{"formula": "amorphous multicomponent oxide with In, Ga and Zn cations in a mole ratio of 2:3:1", "case": "O atom (bonded to 3 Ga; 2.50 Å from the defect) at an O vacancy (charge +2; the missing O was bonded to 1 In and 2 Ga; nearest metals Ga at 2.2 Å, In at 2.3 Å, Ga at 2.4 Å, Ga at 3.4 Å and Zn at 3.5 Å)", "xc": "r2SCAN", "remark": "such values missed their lab check; a learned potential made the glass", "quadrupole coupling C_Q of ¹⁷O [MHz]": 6.04, "field-gradient asymmetry η": 0.71}
{"formula": "amorphous Al2O3 with 7.2 OH per 100 Å² of surface", "case": "tricarbonyl(trimethylenemethane)ruthenium adsorbed on a full inhibitor layer of bis(dimethylamino)dimethylsilane (bound by SiMe2(NMe2)2 + H* → SiC4H12N* + C2H7N; 1.8 per nm²), less one molecule per cell,, cell footprint 1.11 nm²", "xc": "ωB97M-V//r2SCAN+rVV10", "remark": "not checked against measurements; one patch of a glass that a learned potential made; the slab has a lower form", "molecular adsorption energy (negative if bound) [eV]": -0.87}
{"formula": "monoclinic HfO2", "sg": "P21/c", "case": "vacancy on the hafnium sublattice, total spin moment of 1 μB in the +1 charge state and 0 μB in the 0 charge state", "xc": "r2SCAN + one-dimensional multiphonon theory with HSE06 coupling", "remark": "the same atoms are lower as another defect; the host also self-traps holes; from an extrapolated curve; such values missed their lab check badly, and real capture can be far faster", "direct multiphonon capture cross-section at 300 K (hole capture at charge 0) [cm²]": 2.8e-17}
{"formula": "RhCl(PF3)(a) → RhCl(a) + PF3(a) on nitrogen-precovered rhodium (111) at 6.0 N nm⁻²", "case": "1.01 nm² of surface per periodic cell", "xc": "harmonic transition-state theory on r2SCAN+rVV10//rev-vdW-DF2", "remark": "the same calculation in rev-vdW-DF2 missed its lab check on clean surfaces' barriers; the layer has a lower arrangement that the search missed; the slab's lower magnetic state isn't used", "log10 of the forward rate constant in s⁻¹ (200 °C)": 1.2, "log10 of the forward rate constant in s⁻¹ (300 °C)": 3.1, "log10 of the forward rate constant in s⁻¹ (400 °C)": 4.5}
{"formula": "HfF4 (100)", "case": "reaction Hf* + F* + CF3COOH(g) → Hf(CF3COO)* + HF(g) at a top Hf atom (originally bonded to 6 F), simulation cell with a 1.52 nm² cross-section parallel to the surface", "xc": "r2SCAN+rVV10", "remark": "not checked against measurements", "reaction energy of the ligand's uptake [eV]": -0.16}
{"formula": "c-Si", "case": "substitutional palladium dopant, charge +1, spin 1/2, about C3v symmetry, nucleus: Si with 3 Si at 2.34 to 2.38 Å and 1 Pd at 2.38 Å, 3.99 Å from the atom with the most spin, mean of 3 alike", "xc": "HSE06", "remark": "rough, as it's sensitive to the k-mesh; the isotropic part lacks core polarization", "principal ²⁹Si hyperfine value (smallest in size) [MHz]": -3.93, "principal ²⁹Si hyperfine value (middle in size) [MHz]": -5.22, "principal ²⁹Si hyperfine value (largest in size) [MHz]": -16.4}
{"formula": "CoSi(100), Co/Si-terminated: CCCC* → 2 C2*", "xc": "optB88-vdW//rev-vdW-DF2", "remark": "not checked against measurements", "reaction energy (each species adsorbed separately) [eV]": 0.01}
{"formula": "gas-phase abstraction Pt(MeCp)(CH3)3 + H → Pt(cyclo[C(CH2)CHCHCHCH])(CH3)3 + H2", "xc": "transition-state theory with Eckart tunneling on ωB97M-V//ωB97X-D3(BJ)", "remark": "not checked against measurements", "log10 of the reaction probability per collision (100 °C, high-pressure limit)": -5.9, "log10 of the reaction probability per collision (200 °C, high-pressure limit)": -5.2, "log10 of the reaction probability per collision (300 °C, high-pressure limit)": -4.7, "log10 of the reaction probability per collision (400 °C, high-pressure limit)": -4.3}
{"formula": "isolated neutral N–Tl atom pair", "case": "lowest state found, classical two-body scattering using the repulsive portion of V(R), COM collision energy", "xc": "scalar-relativistic PBE0", "remark": "not checked against measurements", "momentum-transfer cross section (at 100 eV) [Å²]": 3.05, "momentum-transfer cross section (at 300 eV) [Å²]": 1.84, "momentum-transfer cross section (at 1000 eV) [Å²]": 0.940, "momentum-transfer cross section (at 3000 eV) [Å²]": 0.446}
{"formula": "isolated neutral B–Hf atom pair", "case": "for the lowest-energy unrestricted determinant found", "xc": "scalar-relativistic Hartree-Fock", "remark": "unlike r2SCAN's", "net number of unpaired spins (0.3 Å apart)": 3, "net number of unpaired spins (1.6 Å apart)": 3, "net number of unpaired spins (1.8 Å apart)": 5}
{"formula": "gas-phase ion-pair formation e⁻ + AlH(NMe3) → Al(NMe3)⁺ + H⁻ + e⁻", "xc": "r2SCAN-D4//ωB97X-D3(BJ)", "remark": "not checked against measurements", "thermochemical threshold energy at 0 K [eV]": 7.12}
{"formula": "Ge–Si bond oxidation by peracetic acid in water (GeH(GeH3)2–SiH3 cluster model of SiGe)", "case": "concerted oxidation with 3 additional explicit waters, etchant concentration 1 mol L⁻¹", "xc": "LC-ωPBE-D3(BJ)/SMD//B3LYP-D4", "remark": "this method missed its lab check", "Gibbs energy of the reactant complex relative to the separated reactants (25 °C) [kJ/mol]": 16.8, "Gibbs energy of the transition state relative to the separated reactants (Ge-O forms, Si-O forms, Ge-Si breaks, O-O breaks and 4 H transfers, 25 °C) [kJ/mol]": 126.0, "Gibbs energy of the product complex relative to the separated reactants (25 °C) [kJ/mol]": -393.8}
{"formula": "amorphous multicomponent oxide with In, Ga and Zn cations in a mole ratio of 4:2:3", "case": "O atom (bonded to 3 Ga; 3.73 Å from the defect) at an O vacancy holding two H (charge 0; as two H on metals; the missing O was bonded to 3 In and 1 Zn; nearest metals Zn at 2.1 Å, In at 2.2 Å, In at 2.3 Å, In at 2.5 Å and Zn at 3.1 Å)", "xc": "r2SCAN", "remark": "not checked against measurements; a learned potential made the glass; with the core hole its sign may differ", "initial-state O 1s binding-energy shift (relative to its element's mean in the defect-free film) [eV]": 0.20, "initial-state O 1s binding-energy shift (relative to the same atom without the defect) [eV]": -0.14}
{"formula": "amorphous InGaZnO4 cooled from the melt at 270 K/ps", "case": "O atom (bonded to 1 In, 2 Ga and 1 Zn at 1.86 to 2.43 Å), defect-free quenched configuration #8", "xc": "r2SCAN", "remark": "such values missed their lab check; a learned potential made the glass", "quadrupole coupling C_Q of ¹⁷O [MHz]": 3.43, "field-gradient asymmetry η": 0.75}
{"formula": "Si-N bond breaking by OH⁻(aq) in SiCN modeled as a Si(NH2)3-N(CH3)2 cluster", "case": "explicit solvation by 3 further H2O, 1 mol dm⁻³ etchant, by an associative mechanism", "xc": "r2SCAN-D4/SMD//B3LYP-D4", "remark": "this method missed its lab check; in ωB97M-V/SMD it lies below a neighboring minimum, so is no barrier from that side", "Gibbs energy of the second transition state relative to the separated reactants (H transfer, 25 °C) [kJ/mol]": 27.7}
{"formula": "gas-phase ligand exchange between Ga(CH3)3 and BH3 to form GaH(CH3)2 and BH2CH3", "xc": "ωB97X-D3(BJ)", "Ga-H distance (new bond in the first product) [Å]": 1.58, "Ga-H Mayer bond order (new bond in the first product)": 0.94, "Hirshfeld charge on the Ga in the first product [e]": 0.47, "B-C distance (new bond in the second product) [Å]": 1.56, "B-C Mayer bond order (new bond in the second product)": 1.16, "Hirshfeld charge on the B in the second product [e]": 0.18}
{"formula": "O on N's site in a stack of monoclinic HfO2(010) between TiN(001) electrodes with 7.5 more O per nm²", "case": "interface 1, first electrode layer from the oxide, 5 titanium neighbours, N = 9.4×10¹³ cm⁻²", "xc": "LAK", "remark": "one site in one model", "Bader charge of the O atom [e]": -1.33}
{"formula": "amorphous In-Ga-Zn oxide (In:Ga:Zn = 2:1:2)", "case": "O vacancy (charge +1; the missing O was bonded to 2 Ga and 1 Zn; nearest metals Ga at 1.7 Å, Zn at 2.0 Å, Ga at 2.3 Å, Zn at 3.0 Å and In at 3.1 Å)", "xc": "HSE06", "remark": "not checked against measurements; a learned potential made the glass; it may ionize in a larger cell", "energy relative to the mean of the two neighbouring charge states (positive if this form is never stable) [eV]": 0.55}
{"formula": "Ir(111) with adsorbed AlCl3 and no other surface species or termination layer", "case": "non-dissociative adsorption, θ = 0.98 nm⁻²", "xc": "vdW-DF2", "remark": "the same calculation in r2SCAN+rVV10 missed its lab check", "adsorption energy (against half a free Al2Cl6 molecule) [eV]": -0.71}
{"formula": "wurtzite AlN", "sg": "P63mc", "case": "arsenic on the aluminum site, charge -1, spin 1/2, about Cs symmetry, nucleus: N with 4 Al at 1.88 to 1.90 Å, 3.33 Å from the atom with the most spin, mean of 2 alike", "xc": "r2SCAN on HSE06 geometries", "remark": "this charge is never the stable one", "quadrupole coupling eQVzz/h of ¹⁴N [MHz]": 0.13, "net spin on the atom (in its Voronoi cell) [electrons]": 0.024}
{"formula": "gas-phase reaction GaH2(NEtMe) → GaH + HNEtMe", "xc": "r2SCAN-D4//PBE0-D3(BJ)", "remark": "not checked against measurements", "reaction enthalpy at 298 K [kJ/mol]": 132.3}
{"formula": "Σ19 (532)[-111] symmetric tilt grain boundary in L12 Al3Sc", "xc": "LAK + Landauer transport", "remark": "the same calculation in r2SCAN missed its lab check on pure metals' clean boundaries", "specific resistance [fΩ m²]": 2.50, "mean electron reflection probability [%]": 58.5, "Landauer conductance per area [×10¹⁵ S/m²]": 0.2338}
{"formula": "SiFClI⁻ formation by electron attachment to gas-phase SiFClI2 with loss of a neutral iodine atom", "xc": "PBE0-D3(BJ)//ωB97X-D3(BJ)", "remark": "not checked against measurements", "thermochemical threshold energy at 0 K [eV]": 0.19}
{"formula": "a-In-Ga-O (cation ratio In:Ga = 1:5)", "case": "H atom (neighbours Ga at 2.06 Å (which has 4 O); nearest O at 2.21 and 2.46 Å; H at 2.20 Å) with the most spin in its sphere at an O vacancy holding two H (charge +1; as two H on metals; the missing O was bonded to 1 In and 3 Ga; nearest metals Ga at 2.1 Å, Ga at 2.3 Å, In at 2.3 Å, Ga at 2.9 Å and In at 3.6 Å)", "xc": "r2SCAN", "remark": "a learned potential made the glass; the structure isn't a minimum in HSE06; this form is never the stable one in HSE06", "isotropic ¹H hyperfine coupling [MHz]": 1201, "principal ¹H hyperfine value (smallest in size) [MHz]": 1194, "principal ¹H hyperfine value (middle in size) [MHz]": 1201, "principal ¹H hyperfine value (largest in size) [MHz]": 1210}
{"formula": "CH3C(CH)O on N/Ti-terminated TiN(100)", "xc": "rev-vdW-DF2", "remark": "this method missed its lab check", "formation energy (against CH4(g), H2O(g) and H2(g)) [eV]": 2.55}
{"formula": "single Al adatom on α-cristobalite SiO2(101) with 4.9 single silanols per nm²", "case": "non-reacted adsorption configuration", "xc": "rev-vdW-DF2", "remark": "the same calculation in r2SCAN+rVV10 missed its lab check", "binding energy against the free atom (positive if bound) [eV]": 0.70}
{"formula": "cuprite (Cu2O)", "case": "indium on the copper site", "xc": "r2SCAN with HSE06 band edges", "zero phonon line (electron capture at charge +1) [eV]": 1.28, "relaxation energy (electron capture at charge +1) [eV]": 0.15, "mean phonon energy (electron capture at charge +1) [meV]": 35, "classical barrier to nonradiative capture (electron capture at charge +1) [eV]": 2.16, "emission width at 300 K (electron capture at charge +1) [eV]": 0.22}
{"formula": "amorphous Si3N4 with 4.3 NH2 and 4.3 NH per nm²", "case": "reaction [C5HF6O2]* + Hf(NMe2)4 → NMe2* + [C5HF6O2]Hf(NMe2)3 (Hf(NMe2)4 = tetrakis(dimethylamido)hafnium) at a full inhibitor layer of hexafluoroacetylacetone (enol) (bound by Hhfac + NH2* → C5HO2F6* + NH3; 1.7 per nm²), 1.16 nm² cell, gas at 10 Pa", "xc": "transition-state theory on optB88-vdW//r2SCAN+rVV10", "remark": "not checked against measurements; its edge-sharing tetrahedra may be unusually reactive; one patch of a glass that a learned potential made; the slab has a lower form; with estimated vibrations", "log10 of the rate constant of the reaction from the adsorbed state in s⁻¹ (250 °C)": -11.5}
{"formula": "parallel WS2 bilayer whose stacking order changes from AbA BcB to AbA CaC as one layer slides over the other", "case": "at 0.5 GPa vertical pressure, sites listed from the bottom up, capitals for anions", "xc": "LDA", "remark": "the same calculation in r2SCAN+rVV10 missed its lab check", "width of a shear domain wall (Frenkel-Kontorova model) [nm]": 3.58}
{"formula": "germanium (space group Fd-3m) substitutionally doped with silicon to 6.8×10²⁰ atoms/cm³ (1.56 atomic percent)", "case": "periodically doped with neutral impurities, r2SCAN cell parameters from before doping, excluding SOC, CB edge read at the L point", "xc": "LAK on r2SCAN geometries", "remark": "not checked against measurements", "band velocity relative to the undoped band's (corrected for the array's band folding, conduction band, at the level that one electron per dopant would reach)": 0.99, "spectral weight kept by the unfolded band (conduction band, at the level that one electron per dopant would reach) [%]": 99, "share of the band on Si (conduction band, at the level that one electron per dopant would reach) [%]": 1.2, "share of the band on the replaced atom before doping (conduction band, at the level that one electron per dopant would reach) [%]": 1.6}
{"formula": "polar Pca2₁ phase of ZrO2 with 18.8 cat.% Ce", "case": "fully relaxed (zero stress), one Zr26Ce6O64 SQS realization, single ferroelectric domain, Voigt axes 1 ∥ long lattice vector and 3 ∥ P counted from fluorite", "xc": "r2SCAN", "remark": "not checked against measurements", "piezoelectric constant d33 [pm/V]": -1.8, "piezoelectric constant d31 [pm/V]": -2.6, "piezoelectric constant d32 [pm/V]": -2.7, "piezoelectric constant d15 [pm/V]": -2.4, "piezoelectric constant d24 [pm/V]": 10.3, "piezoelectric constant d33,f of a clamped film (along c) [pm/V]": -3.55}
{"formula": "(110) surface of molybdenum with a 2×1 superstructure of oxygen in threefold hollows at half-monolayer coverage", "case": "C atom (in C4H9S; bonded to 3 H and C) of reacted BuSH (split into C4H9S (on Mo) and H (on Mo)), θ = 0.89 nm⁻²", "xc": "PBEsol ΔSCF on r2SCAN+rVV10 geometries", "remark": "its lab check passed, but had no case like this; other products may be lower; the hole is probably overscreened in this small cell", "core-level C 1s binding energy (from the Fermi level, calibrated to one measured line) [eV]": 284.67}